We ran RPBE//rev-vdW-DF2 on the reaction MoCl₅(g) + 13/2 SiH₂I₂(g) → MoSi₂(s) + 5/4 SiCl₄(g) + 13/4 SiI₄(g) + 13/2 H₂(g) (remark: this method missed its lab check, putting depositions too far uphill) and found that its electronic reaction energy is -3.92 eV, its reaction free energy with each gas at 1 bar (200 °C) is -5.05 eV, its reaction free energy with each gas at 1 bar (300 °C) is -5.24 eV and its reaction free energy with each gas at 1 bar (400 °C) is -5.45 eV. When an O atom (bonded to 1 In, 2 Ga and 1 Zn; 2.23 Å from the defect) at an O vacancy holding one H (charge -1; as H on metal; the missing O was bonded to 3 Ga and 1 Zn; nearest metals Ga at 2.0 Å, Ga at 2.2 Å, Ga at 2.4 Å, Zn at 2.4 Å and Ga at 3.0 Å) in amorphous In-Ga-Zn-O (In:Ga:Zn = 1:3:2) is calculated with HSE06 on r²SCAN geometries (remark: such values missed their lab check; a learned potential made the glass; it may ionize in a larger cell; metals trap two of the electrons, and in HSE06 such forms are almost never as stable as charge +1; includes a lasting rearrangement of the glass), the quadrupole coupling C_Q of ¹⁷O is -2.99 MHz. We ran rev-vdW-DF2 on a free-standing 1T-HfSe₂ monolayer with one Hf atom replaced by vanadium (remark: depends on the cell's size; not checked against measurements) and found that its formation energy when neutral (from bcc V and hcp Hf) is 2.60 eV. We ran RPBE//r²SCAN+rVV10 on the etch step (*Si)SiH2(OH) → *Si(OH) + SiH2(g) (SiH2 leaving) on (111) surface of silicon with one H atop every top-layer Si atom (cell area 1.15 nm²) (remark: r2SCAN+rVV10 missed its lab check on barriers; a structure isn't fully relaxed; the products lie above the transition state; the saddle covers only part of the step) and found that its overall barrier (largest rise from any state to a later one, desorption included) is 2.50 eV. When GaAs (F-43m) with Mg on 3.7% of the Ga sites (8.1×10²⁰ cm⁻³) (periodic array of neutral dopants, at the undoped r2SCAN lattice, no spin-orbit coupling) is calculated with HSE06 on r²SCAN geometries (remark: this method missed its lab check), the theoretical change in the band gap (undoped host with as many holes in jellium) is -0.024 eV, the rise of the absorption edge (undoped host with as many holes in jellium) is 0.465 eV, the optical effective mass (undoped host with as many holes in jellium) is 0.404 m_e and the unscreened plasma energy (undoped host with as many holes in jellium) is 1.67 eV. When a substitutional chlorine impurity (Cl_O) in amorphous In-Ga-Zn-O of composition In:Ga:Zn = 1:4:1 (charge +1, as a chloride ion, with Cl bonded to Ga at 2.27 Å, Ga at 2.52 Å, Zn at 2.58 Å, Ga at 2.69 Å) is calculated with r2SCAN meta-GGA (remark: a learned potential made the glass), the highest harmonic wavenumber of the defect's atoms, with the host held is 325 cm-1 and the Bader charge of that Cl is -0.66 e. We ran r²SCAN on r²SCAN+rVV10 geometries on one He atom in methyl-terminated OSG (SiCOH) with Me/Si ≈ 0.67 (Si₂₇C₁₈O₄₅H₅₄ cell) (at one supercell's bottleneck, with a closest He–H contact of 2.03 Å and its centre 1.88 Å from the nearest atom of the empty host) (remark: not checked against measurements; the glass is a bond-switching model) and found that its barrier to permeation (highest point of the easiest path through the glass, relative to the free gas) is 0.21 eV and its barrier to diffusion (highest point of the easiest path through the glass, relative to the lowest site) is 0.20 eV. We ran r²SCAN+rVV10 on Ta (single atom) / free-standing pristine 1L 1H-WSe₂ (adatom at its binding site) (remark: this method missed its lab check) and found that its distance from the sheet's mid-plane is 3.21 Å.